{"formula": "tetragonal SrHfO3", "sg": "I4/mcm", "xc": "HSE06", "calculated VBM–CBM gap [eV]": 5.7, "expt.": "SrHfO3 (cubic perovskite, Pm-3m): band gap = 6.1 eV"}
{"formula": "Co5Si2", "sg": "R-3m, No. 166", "xc": "r2SCAN", "site magnetic moment (max.) [Bohr magnetons]": 1.87, "magnetization [T]": 1.02, "spin polarization ratio at the Fermi energy (absolute value) [%]": 47, "energy gain of the FM state over the most stable alternative spin configuration [meV per magnetic atom]": 80}